amorphous InGaZnO4 with 6.9 OH per nm², band of the bend of OH bonded to Ga (one mode per cell) at the reacting site after the step O-H* + Si(OEt)4 → O-Si(OEt)3* + EtOH, 1.2 nm² cell by rev-vdW-DF2 (remark: not checked against measurements; one small patch, and a learned potential made the glass; the product may have lower forms) -> infrared intensity (per cell, field normal to the surface) 32 km/mol
gas-phase dissociative electron attachment e⁻ + Hf(MeCp)Me → Hf(MeCp) + CH3⁻ by CCSD(T)//ωB97X-D3(BJ) (remark: not checked against measurements; spin-contaminated) -> thermochemical threshold energy at 0 K 2.88 eV
amorphous multicomponent oxide with In, Ga and Zn cations in a mole ratio of 1:2:1, metal with a share of the trapped electrons at an O vacancy holding one H (charge -1; with two electrons trapped on metals) by r2SCAN meta-GGA (remark: such values missed their lab check, which had only other elements; a learned potential made the glass; some sites may ionize in a larger cell; some sites aren't minima in HSE06; some sites include a lasting rearrangement of the glass; most sites are probably less stable than at charge +1) -> size of the quadrupole coupling C_Q of ¹¹⁵In (mean over the 3 sites where it's bonded to 5 O) 153 MHz
antipolar orthorhombic (Pbca) ZrO2 with Gd on 12.5% of the cation sites and compensating vacancies on 3.12% of the O sites, clamped to the polar phase's (001) plane at 0% biaxial strain, in its own lowest orientation, one quasi-random Zr28Gd4O62 cell by DFT (PBEsol) (remark: not checked against measurements) -> shortest edge of the pseudocubic cell 5.099 Å, middle edge of the pseudocubic cell 5.130 Å, longest edge of the pseudocubic cell 5.279 Å
monoclinic hafnium oxide, Rhᵢ center, charge +2, spin 1/2, about Ci symmetry, nucleus: Hf with 7 O at 2.04 to 2.25 Å and 1 Rh at 2.57 Å, 2.57 Å from the atom with the most spin, mean of 2 alike by HSE06 hybrid DFT -> net spin on the atom (in its Voronoi cell) -0.003 electrons, net d spin on the atom (in its PAW sphere) -0.003 electrons
CCHCHCHCC adsorbed on Pt(111) by rev-vdW-DF2 -> net Bader charge on the adsorbate -0.27 e, work function change on adsorption (one adsorbate per 1.29 nm²) -0.90 eV, highest harmonic wavenumber of the adsorbate 3092 cm-1
hydrolysis of the Si–Br bond in Si(SiH₃)₃–Br (a cluster model of halogen-etched silicon) in aqueous solution, microsolvated with 1 extra H2O, in neat H2O, associative (via adduct) by LC-ωPBE-D3(BJ)/SMD//B3LYP-D4 (remark: this method missed its lab check; the change with temperature is unreliable; rough, as its top isn't a saddle) -> log10 of the Eyring rate per bond in s⁻¹ (80 °C, in pure water) 1.2, log10 of the Eyring rate per bond in s⁻¹ (160 °C, in pure water) 2.0
arsenic triselenide (As₂Se₃) (C2/m), Ba_As center, 4i site, CN = 6 (Se), mean d = 2.68 Å by DD-RSH-CAM (remark: this method missed its lab check) -> highest stable charge 1 e, lowest stable charge -1 e
amorphous ternary oxide containing indium and gallium in a mole ratio of 3 to 1, H atom (neighbours In at 1.92 Å (which has 5 O), In at 2.07 Å (6 O); nearest O at 2.55 and 2.62 Å) at an O vacancy holding two H (charge +2; as one H on metal and a hydroxyl; the missing O was bonded to 3 In and 1 Ga; nearest metals In at 2.1 Å, Ga at 2.2 Å, In at 2.2 Å, In at 2.5 Å and In at 3.4 Å) by HSE06 on r2SCAN geometries (remark: such values missed their lab check, which had only other elements; a learned potential made the glass) -> quadrupole coupling C_Q of ²H 0.031 MHz, field-gradient asymmetry η 0.71
Al₆Re (Cmcm), V_Al–Oᵢ, vacancy on the 8g Al site, in a hole beside the vacant site by DFT (PBEsol) (remark: not checked against measurements) -> formation energy relative to that of O's most stable site (extreme Al-rich limit, where a native defect costs no energy) 2.49 eV, formation energy relative to that of O's most stable site (extreme Re-rich limit, where a native defect costs no energy) 2.06 eV, formation energy relative to that of O's most stable site (chemical potentials midway between their two extremes) 2.28 eV
α-cristobalite SiO₂(101) with a single-silanol density of 4.9 nm⁻², band of the C-C stretch of CH bonded to two C and Ru (mixed with the bend of CH bonded to two C and Ru; scissor of CH2 bonded to two C; the higher in wavenumber of 2 such; one mode per cell) at the reacting site after the step Ru(chd)(CO)3 → Ru(chd)(CO)2* + CO (chd = 1,3-cyclohexadiene), simulation cell of 1.6 nm² by rev-vdW-DF2 (remark: the product may have lower forms) -> mean length of the stretching bonds 1.421 Å
gaseous RuCpCl(CO)2, name: dicarbonylchloro(cyclopentadienyl)ruthenium by G0W0@ωB97X-D3(BJ)//ωB97X-D3(BJ) (remark: not checked against measurements) -> binding energy of occupied level 13 (counted from the highest, with levels of like energy grouped) 16.1 eV, binding energy of occupied level 14 (counted from the highest, with levels of like energy grouped) 18.6 eV, binding energy of occupied level 15 (counted from the highest, with levels of like energy grouped) 19.0 eV, binding energy of occupied level 16 (counted from the highest, with levels of like energy grouped) 19.0 eV, binding energy of occupied level 17 (counted from the highest, with levels of like energy grouped) 22.6 eV, binding energy of occupied level 18 (counted from the highest, with levels of like energy grouped) 23.6 eV
gaseous Co(allyl)(CO)2, name: (allyl)dicarbonylcobalt by CCSD(T)//ωB97X-D3(BJ) (remark: not checked against measurements; a large triples correction) -> vertical ionization energy 7.38 eV
gaseous sulfuryl chloride (SO2Cl2), S atom (bonded to 2 O and 2 Cl), molecule in isolation by all-electron r2SCAN ΔSCF on r2SCAN+rVV10 geometries -> core-level S 2p3/2 binding-energy shift (relative to S bonded to 2 H in gaseous H2S) 5.46 eV
alpha-Ga2O3 (R-3c), S on O's site, neutral by HSE06 hybrid DFT -> distance from S to Ga (the 2 nearest Ga) 2.16 Å, stretching force constant between S and Ga (the 2 nearest Ga) 12.3 eV/Å², distance from S to Ga (the 3rd to 4th nearest Ga) 2.26 Å, stretching force constant between S and Ga (the 3rd to 4th nearest Ga) 8.0 eV/Å²
isolated Ir atom adsorbed at the B-type ledge of Hf(0001) (triangular microfacet geometry) by transition-state theory on RPBE with PBEsol's prefactor (remark: the same calculation in r2SCAN+rVV10 missed its lab check on barriers; the adatom is metastable, as it's lower once it enters or rearranges the surface) -> rate per path of hopping along the step's foot (25 °C) 2.7e+08 s⁻¹, rate per path of hopping along the step's foot (100 °C) 1.6e+09 s⁻¹, rate per path of hopping along the step's foot (250 °C) 1.2e+10 s⁻¹, rate per path of hopping along the step's foot (400 °C) 3.6e+10 s⁻¹